Computed values

| compound | space group | method | ΔEf [eV/atom] |
|---|---|---|---|
| Mn3GeC | I4/mcm | DFT-r2SCAN | -0.1 |